r2SCAN+SOC gives the (100) surface of Sc2Pd2Sn in P4/mbm (3.7 Å film) (remark: doubtful: it includes the strain energy of another functional's geometry) an E_surf of 1.40 J/m2.

PBEsol gives InHgCuTe3(010) in No. 8 (film thickness 11.1 Å) an E_surf of 0.30 J/m2.

HSE06 gives Ag3AuLa3(100) in No. 44 (film thickness 7.4 Å) (remark: doubtful: it includes the strain energy of another functional's geometry) an E_surf of 0.83 J/m2.

HSE12s gives ZrHf3N3(11-20) in No. 160 (film thickness 8.0 Å) (remark: doubtful: it includes the strain energy of another functional's geometry) an E_surf of 2.50 J/m2.